Q: What does r2SCAN give for NaTb(SO4)2·H2O [P3121]?
A: The largest electrons' part of the Pockels coefficient is 0.00 pm/V.